Computed values

Within r²SCAN, Ti5VNiPd (Pmm2) (+4.5% biaxial strain in the (100) plane, other dimensions held) is found to have a lowest optical phonon at the zone centre (negative if imaginary) of 117.8 cm⁻¹.

L12 Mn3Ge (Pm-3m, No. 221) was studied in GGA-PBEsol, where its lowest optical phonon at the zone centre (negative if imaginary) equals 183.8 cm⁻¹.

MoRu (P-6m2) was studied in HSE, where its lowest optical phonon at the zone centre (negative if imaginary) equals 111.4 cm⁻¹.

Within GGA-PBEsol, ordered Y3Al0.5Ga0.5N (Fm-3m, No. 225) (sheared by +4.5% between the [110] and [001] axes) is found to have a lowest optical phonon at the zone centre (negative if imaginary) of 42.70 cm⁻¹.

Within PET-OMat-S (machine-learned potential), ordered Ba0.8Ca0.2Te (I4/mmm, No. 139) ((110)-plane biaxial strain: +2.4%) is found to have a lowest optical phonon at the zone centre (negative if imaginary) of -31.89 cm⁻¹.

Within PET-OMAD-S (machine-learned potential), Cs2Mg2SnTe4 (C2/m, No. 12) is found to have a lowest optical phonon at the zone centre (negative if imaginary) of 40.63 cm⁻¹.

Within r²SCAN, In4GaAs3Sb2 (R3m) (at 1.5 GPa) is found to have a lowest optical phonon at the zone centre (negative if imaginary) of 26.95 cm⁻¹.

InP (P63/mmc, No. 194) (pressurized to 2 GPa) was studied in GFN1-xTB (tight binding), where its lowest optical phonon at the zone centre (negative if imaginary) equals 102.4 cm⁻¹.

LiThNS (R-3m, No. 166) was studied in optPBE-vdW, where its lowest optical phonon at the zone centre (negative if imaginary) equals 89.02 cm⁻¹.

B20 CoSi (P213) (+3% uniaxial strain along [111], other dimensions held) was studied in GFN1-xTB (tight binding), where its lowest optical phonon at the zone centre (negative if imaginary) equals 152.2 cm⁻¹.

Within GGA-PBEsol, YZrInGa (F-43m, No. 216) is found to have a lowest optical phonon at the zone centre (negative if imaginary) of 127.2 cm⁻¹.

Within PET-MAD-S 1.6 (machine-learned potential), CuF3 (P6322, No. 182) ((10-10)-plane biaxial strain: -3%) is found to have a lowest optical phonon at the zone centre (negative if imaginary) of 172.2 cm⁻¹.